{"compound": "Ti3Sn", "space_group": "Pm-3m, #221", "system": "In_{Sn}, 1 out of 8", "method": "r2SCAN+SOC", "remark": "doubtful: it includes the strain energy of another functional's geometry", "ΔE_sub [eV]": 0.52}
{"compound": "orthorhombic perovskite YGaO3", "system": "P_{O} (4-fold site), 1 out of 24", "method": "BEEF-vdW", "remark": "doubtful: it includes the strain energy of another functional's geometry", "ΔE_sub [eV]": 7.35}
{"compound": "(001) Ti5C4O surface", "space_group": "Immm, #71", "system": "film 7.6 angstroms in thickness", "method": "HSE06", "computed bandgap energy [eV]": 0.00}
{"compound": "WMo2S3Se3", "space_group": "P3m1, #156", "system": "Ta_{Mo} (next to 3 S and 3 Se), 1 out of 8", "method": "r2SCAN+D3(BJ)", "a-axis lattice constant [Å]": 3.252, "c [Å]": 18.80, "average distance from the dopant site to its 6 nearest neighbors [Å]": 2.487, "relative change in mean atomic volume [%]": 0.008}
{"compound": "(010) thallium(III) selenide surface", "space_group": "C2/c, #15", "system": "film 12.6 angstroms in thickness", "method": "WC", "computed smallest direct gap [eV]": 0.706}
{"compound": "Mg3La2YZn6In3", "space_group": "F222", "method": "SOGGA", "N(E) within ~0.4 eV of EF [states/eV per atom]": 0.535}
{"compound": "Cs2KNiF6", "space_group": "Fm-3m", "system": "Ba substituting for Cs, 1 in 8", "method": "OFR2", "N(E) within ~0.4 eV of EF [states/eV per atom]": 0.310, "spin polarization near the Fermi level [%]": 78.72, "net spin magnetization integrated over the cell [Bohr magnetons]": 5.002, "max. atomic spin moment ms [Bohr magnetons]": 1.062}
{"compound": "Cs2HfCl4Br2", "space_group": "C2/m, #12", "method": "r2SCAN", "enthalpy of formation [eV atom⁻¹]": -2.23}
{"compound": "LaSeCl", "space_group": "Pnma", "system": "(100) surface, 11.3 Å film", "method": "HISS", "E_vac − E_CBM [eV]": 4.18}
{"compound": "TlAsS2", "space_group": "P-1, #2", "system": "atomically thin sheet, 1-layer-thick film", "method": "rev-vdW-DF2", "cleavage energy Ecl [J/m2]": 0.41}
{"compound": "CsGaBiH", "space_group": "P3m1", "system": "(11-20) surface, 9.1 Å film", "method": "HSE06", "computed smallest direct gap [eV]": 1.710}
{"compound": "β′-MoO3", "space_group": "P21/c", "system": "Hf substituting for Mo (site 2 of 2), 1 in 8", "method": "WC", "remark": "doubtful: it includes the strain energy of another functional's geometry", "ΔE_sub [eV]": -0.31}